Calculated properties

[optB88-vdW//rev-vdW-DF2] CHCCCH2CHC on the (211) surface of rhodium (remark: the same calculation in rev-vdW-DF2 missed its lab check): ΔE_form (ref. CH4(g) and H2(g)) = 5.60 eV
[rev-vdW-DF2] elementary step Sc(C2H5)I2* → ScI2* + C2H5* on Al3Sc(111) with mixed Al/Sc termination (remark: this method missed its lab check): reaction barrier measured from the adsorbed reactant = 0.56 eV
[r2SCAN+rVV10] Si(100)-(2×1) with two H per dimer, one on each dimer atom, SiCl4 adsorbed, 1.18 nm² cell (remark: not checked against measurements): molecular adsorption energy, E(surface + molecule) − E(surface) − E(molecule) = -0.30 eV
[r2SCAN+rVV10//rev-vdW-DF2] N2H4* → NH2NH* + H* on Cp-precovered Mo(110) (1.7 Cp/nm²), 1.75 nm² cell (remark: the same calculation in rev-vdW-DF2 missed its lab check on clean surfaces' barriers; any barrier to entering the layer is left out): ETS − E(gas-phase reactant) = -1.09 eV
[ωB97M-V/SMD//B3LYP-D4] the aqueous cleavage of the Ge-Ge bond of GeH2(OH)-GeH3 (a cluster model of germanium) by OH⁻, 3 further explicit waters, etchant at 1 mol/L, associative path (remark: this method missed its lab check): product complex (PC) electronic energy relative to infinitely separated reactants = -44.4 kJ/mol
[r2SCAN] monoclinic hafnium oxide (P2_1/c, monoclinic), indium–nitrogen defect pair (In(Hf)–N(O)), charge +4, at a 3-fold site of O, C1 symmetry, atom: the defect's N, with 2 O and 2 Hf as neighbours (remark: the structure may be metastable in r2SCAN): largest wavenumber from the one-atom partial Hessian (rest of the lattice frozen) = 1054 cm-1, single-atom vibrational frequency along the axis of intermediate stiffness with all other atoms frozen = 963 cm-1, Einstein wavenumber along the softest principal axis (all other atoms fixed) = 462 cm-1
[r2SCAN+rVV10] Sr and Hf co-doped wurtzite GaN (4.17% and 4.17% of cation sites, respectively), stress-free, one quasi-random Ga44Sr2Hf2N48 cell: effective coordination number of Ga = 4.0, mean interatomic distance from Ga to its bonded neighbors = 1.951 Å, effective coordination number of Sr = 4.0, mean interatomic distance from Sr to its bonded neighbors = 2.367 Å, effective coordination number of Hf = 4.0, mean interatomic distance from Hf to its bonded neighbors = 2.042 Å
[r2SCAN on r2SCAN+rVV10 geometries] bare NiAl(110), W atom (bonded to 6 C) of intact adsorbed W(CO)6, coverage 1.08 per nm² (remark: at best metastable, as a reacted form is lower): Bader effective charge of tungsten in the ground state = 1.50 e, Bader charge of W with the core hole (hole charge included) = 1.19 e, Bader electrons gained by the adsorbate upon core-hole creation (overestimates the charge transfer) = 0.93
[LAK on r2SCAN geometries] amorphous oxide with a metal composition of In:Ga:Zn = 3:2:1, O atom (bonded to 2 Ga and 2 Zn at 1.90 to 2.05 Å), defect-free, quenched sample 2 (remark: such values missed their lab check; a learned potential made the glass): NQCC C_Q for ¹⁷O = 2.55 MHz
[scalar-relativistic r2SCAN] isolated neutral Cu–Pd atom pair, lowest electronic state found, positive if the Pd end is positive: dipole moment function μ(R) at R = 0.3 Å = -0.17 D, dipole moment function μ(R) at R = 0.35 Å = -0.09 D, dipole moment function μ(R) at R = 0.4 Å = 0.72 D, dipole moment function μ(R) at R = 0.45 Å = 1.83 D, dipole moment function μ(R) at R = 0.5 Å = 2.16 D, dipole moment function μ(R) at R = 0.6 Å = 1.60 D
[r2SCAN] Re impurity at the (10-12) symmetric tilt boundary with [1-210] tilt axis in hexagonal close-packed Ru, substituting for Ru 3.4 Å from the boundary plane, one solute atom per 0.69 nm² (remark: this method missed its lab check): segregation energy relative to a substitutional site in bulk Ru (negative = favorable segregation) = -0.02 eV
[ωB97M-V/SMD//B3LYP-D4 with no outer waters] the aqueous equilibrium [Zr(OH)4(H2O)2] + H4SiO4 ⇌ [Zr(H3SiO4)(OH)3(H2O)2] + H2O, ligand, in any protonation state: silicate (remark: not checked against measurements, and ωB97M-V/SMD's mean absolute error on binding constants is 8.1 log units): log Keq at 25 °C = 4.4, standard free energy of reaction (ΔG°_r, 25 °C) = -24.8 kJ/mol
[r2SCAN-D4//ωB97X-D3(BJ)] gas-phase reaction HfCpCl3 + Si(OH)(CH3)(OSiH3)2 → Hf(OSi(CH3)(OSiH3)2)CpCl2 + HCl, second reactant: a molecular model of a silanol beside a methyl; surface modeled: a low-k organosilicate (remark: not checked against measurements): enthalpy of reaction at 298 K = -8.8 kJ/mol
[RPBE] interstitial C at the coincidence interface of tetragonal MoSi2(110) with Ru(0001), one solute atom per 1.24 nm², matched at 7:19 surface cells, rotated by 4.2°, Ru strained by 1.6% and 1.3% (remark: the same calculation in r2SCAN missed its lab check; an idealized interface, with no sites tried inside the Ru; the conductor would break within itself first): solute-induced change in the work of separation per solute atom in the Rice-Wang model, solute on the MoSi2 side after fracture (negative = embrittling) = -0.55 eV
[HSE06] nitrogen-on-oxygen substitutional defect in InGaZnO4 (amorphous, 270 K/ps cooling), at an O site originally bonded to Ga at 1.88 Å, In at 2.08 Å, Zn at 2.28 Å, In at 2.36 Å (remark: a learned potential made the glass; not checked against measurements, and a related check on crystals missed; the RPA puts such levels lower in energy; one site in one model; includes a lasting rearrangement of the glass): E_CBM - E(+1/−1) = 1.19 eV
[ωB97M-V/SMD//B3LYP-D4 with no outer waters] aqueous species TeOF5(OH)²⁻, pentagonal bipyramidal, singlet: lowest Te–F Wiberg bond index = 0.38, highest Wiberg bond index (WBI) between Te and F = 0.39, Te–oxo Wiberg bond index = 1.00, WBI of the Te–O(hydroxide) bond = 0.65
[RPBE] WC-type tantalum nitride, palladium replacing tantalum (remark: not checked against measurements): lowest eigenvalue of the elastic dipole tensor (positive for lattice expansion) = -3.5 eV, intermediate principal elastic dipole component (sign convention: positive = expansive) = 5.8 eV, elastic dipole tensor, max. principal value (> 0 for expansion) = 5.8 eV
[B2GP-PLYP-D3(BJ)//ωB97X-D3(BJ)] gas-phase ion-pair formation e⁻ + TaF5(PMe3) → TaF4(PMe3)⁺ + F⁻ + e⁻ (remark: not checked against measurements): Eth (thermochemical, 0 K) = 8.89 eV
[transition-state theory on ωB97M-V//r2SCAN+rVV10] amorphous SiO2 surface with an OH density of 4.1 nm⁻², reaction O-H* + HfCl4 → O-HfCl3* + HCl at a full inhibitor layer of trimethoxy(phenyl)silane (bound by SiPh(OMe)3 + H* → SiC8H11O2* + CH4O; 2.1 per nm²), less one molecule per cell,, 1.45 nm² cell, gas at 10 Pa (remark: not checked against measurements; one patch of a glass that a learned potential made; the reference layer relaxed to a lower form; the slab has a lower form; with estimated vibrations): Arrhenius activation energy of the reaction from the adsorbed state at 250 °C = 0.60 eV, log10(k/s⁻¹) from the adsorbed state at 250 °C = 7.4, log10 of the back-reaction rate constant in s⁻¹ at 250 °C = 10.0, Ea,des of the gaseous product at 250 °C (Arrhenius) = 0.34 eV, log10 k_des (k_des in s⁻¹) for the gaseous product at 250 °C = 12.3, log10 γ (γ = reaction probability per collision) at 250 °C = 0.0
[PBEsol] Sr-site-substituted SrTiO3 in the perovskite structure (4 Ba per 8 f.u.), one quasi-random cell, (001) film clamped to the lattice of SrRuO3, space group P42mc, pseudocubic axes a ≤ b (remark: the same calculation in PBEsol on the r2SCAN+rVV10 structure missed its lab check; for one orientation of the dopants): a-axis high-frequency permittivity ε∞ = 6.33, ion-clamped dielectric constant along b = 6.33, optical permittivity ε∞ along c = 5.70
[r2SCAN] polar Pca2₁ phase of HfO2 with 6.25 cat.% Gd and compensating vacancies on 1.56% of O sites, (111) film at +3% biaxial strain, one quasi-random Hf30Gd2O63 cell, single domain, axis 1 the long one and 3 along the polarization as counted from fluorite (remark: not checked against measurements): stiffness coefficient C11 = 83 GPa, stiffness coefficient C22 = 316 GPa, stiffness coefficient C33 = 318 GPa, stiffness coefficient C23 = 64 GPa, stiffness coefficient C13 = -23 GPa, stiffness coefficient C12 = 1 GPa
[HSE06] substitutional N at the O site in a-InGaZnO with In:Ga:Zn = 3:1:2, at an O site originally bonded to In at 2.07 Å, In at 2.13 Å, In at 2.15 Å, Fermi level at the conduction band minimum, against ½N2 and ½O2 (remark: a learned potential made the glass; not checked against measurements, and a related check on crystals missed; one site in one model): energy of formation for charge state -1 = 4.97 eV
[harmonic transition-state theory on r2SCAN+rVV10//rev-vdW-DF2] SiH3SiHSiH3* → SiH3SiH* + SiH3* on the Si-terminated C49-TiSi2(021) surface (a < c < b) (remark: the same calculation in rev-vdW-DF2 missed its lab check on barriers; the saddle has no imaginary mode on a rigid slab): log10(kf/s⁻¹) at 200 °C = 8.6, log10(kf/s⁻¹) at 300 °C = 9.3, log10(kf/s⁻¹) at 400 °C = 9.8, log10 kb (s⁻¹ per site, unit coverages) at 300 °C = 3.6
[rev-vdW-DF2] bare monoclinic ZrO2(-111), ordered monolayer of the thiol C10H5F17S (R-SH → RS* + H*, R = 1H,1H,2H,2H-perfluorodecyl, H* on a surface anion) (remark: this kind of calculation missed its lab check; at one density or more, protons moved, so the layer isn't quite the equation's product): surface coverage giving the lowest energy per molecule, out of 2.25 and 3.38 = 2.25 molecules/nm²
[LAK on r2SCAN geometries] non-crystalline Ga2O3, Ga atom (bonded to 4 O at 1.80 to 1.84 Å), defect-free, quenched sample 1 (remark: such values missed their lab check; a learned potential made the glass; the sign means little, as η is near 1): nuclear quadrupole coupling constant C_Q of ⁷¹Ga = 6.0 MHz
[r2SCAN+rVV10] wurtzite-structure ZnO with 12.5% cation-site occupancy by indium and 6.25% charge-compensating metal-site vacancies, stress-free, one quasi-random Zn39In6O48 cell (remark: not checked against measurements): a-axis lattice constant = 3.285 Å, c = 5.128 Å
[RPBE on r2SCAN+rVV10 geometries] one Ir atom on free-standing monolayer 1H-MoS2 with a 21.8° tilt boundary of pentagons and heptagons, with S-S bonds (remark: not checked against measurements; the path didn't fully converge; assumes that the spin changes freely; leaving the opening costs more): permeation barrier across the sheet, referenced to the lowest-energy site = 1.83 eV
[scalar-relativistic ωB97M-V] isolated neutral Sr–Cs atom pair, lowest electronic state found, relative to the separate atoms (remark: not checked against measurements): potential energy of interaction with the atoms 0.8 Å apart = 628.1 eV, potential energy of interaction with the atoms 0.9 Å apart = 407.1 eV, potential energy of interaction with the atoms 1 Å apart = 277.0 eV, potential energy of interaction with the atoms 1.1 Å apart = 194.1 eV, potential energy of interaction with the atoms 1.2 Å apart = 138.4 eV, potential energy of interaction with the atoms 1.3 Å apart = 99.67 eV
[r2SCAN+rVV10] polar orthorhombic (Pca21) HfO2 with Sn on 6.25% of the cation sites and uncompensated vacancies on 3.12% of the O sites, stress-free, one quasi-random Hf30Sn2O62 cell, single domain, axis 1 the long one and 3 along the polarization as counted from fluorite (remark: not checked against measurements): stiffness coefficient C11 = 357 GPa, stiffness coefficient C22 = 365 GPa, stiffness coefficient C33 = 370 GPa, stiffness coefficient C23 = 120 GPa, stiffness coefficient C13 = 101 GPa, stiffness coefficient C12 = 124 GPa
[PBEsol] wurtzite-type AlN with erbium substituted on 25% of the cation sites, stress-free, one quasi-random Al36Er12N48 cell, uniform polarization reversal through the layered hexagonal structure (remark: the same calculation in r2SCAN+rVV10 missed its lab check; real films switch at far lower fields): intrinsic coercive field from the maximum slope of the switching path, forward = 21.7 MV/cm, intrinsic coercive field from max. dE/dP along the path, backward switching = 20.0 MV/cm
[r2SCAN on r2SCAN+rVV10 geometries] clean MgO(100), surface O atom (bonded to 5 Mg; level with the surface's top heavy atom; one of 16 alike): Bader effective charge of oxygen in the ground state = -1.67 e, Bader charge of O with the core hole (hole charge included) = -0.93 e
[ωB97M-V//ωB97X-D3(BJ)] gas-phase reaction Si(CH3)3(N(CH3)2) + Si(CH3)(OSiH3)3 → Si(CH3)4 + Si(OSiH3)3(N(CH3)2), second reactant: a molecular model of a methyl; surface modeled: a low-k organosilicate: Eckart κ(T) for the highest transition state at T = 100 °C = 1, Eckart κ(T) for the highest transition state at T = 200 °C = 1, Eckart κ(T) for the highest transition state at T = 300 °C = 1, Eckart κ(T) for the highest transition state at T = 400 °C = 1